Simulation summary

Q: What does RPBE give for In diffusion along the Σ7 (21-30)[0001] symmetric tilt grain boundary in hcp Ru (remark: the same calculation in r2SCAN missed its lab check)?
A: The In–V pair migration energy along [0001] (Ru sites) is 2.44 eV and the indium interstitial or interstitialcy migration barrier in the [0001] direction is 3.19 eV.